DFT results

We ran r2SCAN on r2SCAN+rVV10 geometries on the reaction Si-O + H2 → Si-H + H-O of one molecule with one Si-O bond in a-SiO₂ after densification (attack on Si bonded to 4 O, cleaving one typical 1.63 Å bond to O that bridges 2 Si at 131°) (remark: not checked against measurements; the glass is a bond-switching model) and found that its ΔE(free molecule + empty glass → pre-reaction complex) is 0.07 eV. We ran rev-vdW-DF2 on r2SCAN+rVV10 geometries on the reaction Si-C + H2 → Si-H + H-C of one molecule with one Si-C bond in hydrogenated amorphous SiCN with 21 atomic percent hydrogen (simulated as Si₄₆N₃₂C₂₆H₂₈) (at a representative 1.96 Å Si–C bond, with the attacked Si coordinated by 3 N and 1 C, and the leaving C by 4 Si at 111°, 122° and 127° to that bond) (remark: not checked against measurements; the glass is a bond-switching model; this glass's gap and easiest reactions may be those of defects) and found that its ΔE(free molecule + empty glass → pre-reaction complex) is 0.15 eV. When the reaction Nb-O + H2 → Nb-H + H-O of one molecule with one Nb-O bond in glassy Nb₂O₅ (attack on Nb bonded to 7 O, cleaving one typical 1.89 Å bond to O that bridges 2 Nb at 139°) is calculated with PBE0-D3(BJ) on r2SCAN+rVV10 geometries (remark: not checked against measurements; a learned potential made the glass; the search is unsure in glasses with a metal), the ΔE(free molecule + empty glass → pre-reaction complex) is 0.00 eV. When the reaction B-N + H2S → B-SH + H-N of one molecule with one B-N bond in amorphous sp²-BN (representative scissile bond of 1.46 Å, attacked B center 3-fold coordinated by N, departing N 3-fold by B, angled 121° and 129° from that bond) is calculated with rev-vdW-DF2 on r2SCAN+rVV10 geometries (remark: not checked against measurements; the glass is a bond-switching model), the ΔE(free molecule + empty glass → pre-reaction complex) is -0.52 eV. We ran PBE0-D3(BJ) on r2SCAN+rVV10 geometries on the reaction P-O + HBr → P-Br + H-O of one molecule with one P-O bond in Si₃₂P₄O₇₄ supercell representing PSG with Si/P = 8 (single representative site, bond length 1.56 Å, bond angle 127° at the leaving O, nearest neighbors 4 O for the attacked P and 1 P and 1 Si for the leaving O) (remark: not checked against measurements; the glass is a bond-switching model) and found that its ΔE(free molecule + empty glass → pre-reaction complex) is -0.23 eV. When the reaction Si-CH3 + HBr → Si-Br + CH4 of one molecule with one Si-CH3 bond in porous OSG low-k dielectric (SiCOH) with Si:CH3 = 3:2 (represented by Si₂₇C₁₈O₄₅H₅₄) (single typical site: bond length 1.84 Å, Si under attack with 3 O and 1 C neighbors, departing C with 3 H and 1 Si neighbors and angles to the bond of 110°, 111° and 112°) is calculated with r2SCAN+rVV10 (remark: not checked against measurements; the glass is a bond-switching model), the ΔE(free molecule + empty glass → pre-reaction complex) is -0.39 eV. We ran rev-vdW-DF2 on r2SCAN+rVV10 geometries on the reaction La-O + NH3 → La-NH2 + H-O of one molecule with one La-O bond in amorphous La2Si2O7 (at one 2.16 Å bond picked for a low transition state and for a low product, with the attacked La bonded to 6 O, and the leaving O to 3 La at angles of 127° and 138° to the bond) (remark: not checked against measurements; a learned potential made the glass; the search is unsure in glasses with a metal) and found that its ΔE(free molecule + empty glass → pre-reaction complex) is -1.00 eV. When the reaction Zr-O + NH3 → Zr-NH2 + H-O of one molecule with one Zr-O bond in glassy ZrSiO₄ (reaction at one typical 2.19 Å bond, where the attacked Zr has 7 O ligands and the departing O binds 1 Si and 2 Zr at 102° and 105° to that bond) is calculated with rev-vdW-DF2 on r2SCAN+rVV10 geometries (remark: not checked against measurements; a learned potential made the glass; other bonds change too; the search is unsure in glasses with a metal; includes a lasting rearrangement of the glass), the ΔE(free molecule + empty glass → pre-reaction complex) is 0.28 eV. When the reaction Si-O + HCl → Si-Cl + H-O of one molecule with one Si-O bond in amorphous SiOCN with 11% H (modelled as Si40O40N18C10H14) (at one 1.6 Å bond picked as typical, with the attacked Si bonded to 4 O, and the leaving O to 2 Si at an angle of 142° to the bond) is calculated with rev-vdW-DF2 on r2SCAN+rVV10 geometries (remark: not checked against measurements; the glass is a bond-switching model), the ΔE(free molecule + empty glass → pre-reaction complex) is -0.14 eV. We ran r2SCAN+rVV10 on the reaction Al-O + NH3 → Al-NH2 + H-O of one molecule with one Al-O bond in glassy Al₃O₃N (at one 1.78 Å bond picked for a low transition state and for a low product, with the attacked Al bonded to 4 O and 1 N, and the leaving O to 3 Al at angles of 131° and 134° to the bond) (remark: not checked against measurements; a learned potential made the glass; other bonds change too; the search is unsure in glasses with a metal) and found that its ΔE(free molecule + empty glass → pre-reaction complex) is 0.40 eV. When the reaction Ga-O + CH3OH → Ga-OCH3 + H-O of one molecule with one Ga-O bond in glassy InGaZnO₄ (one bond selected for low product energy, r = 1.84 Å, CN(attacked Ga) = 4 O, CN(leaving O) = 2 Ga + 1 Zn, angles to the bond at the leaving atom 111° and 123°) is calculated with rev-vdW-DF2 on r2SCAN+rVV10 geometries (remark: not checked against measurements; a learned potential made the glass; other bonds change too; the search is unsure in glasses with a metal), the ΔE(free molecule + empty glass → pre-reaction complex) is 0.78 eV. When the reaction B-O + HCl → B-Cl + H-O of one molecule with one B-O bond in borosilicate glass with four B to 15 Si (modelled as Si30B8O72) (at one 1.36 Å bond picked for a low transition state, with the attacked B bonded to 3 O, and the leaving O to 1 B and 1 Si at an angle of 138° to the bond) is calculated with r2SCAN+rVV10 (remark: not checked against measurements; the glass is a bond-switching model), the ΔE(free molecule + empty glass → pre-reaction complex) is -0.43 eV.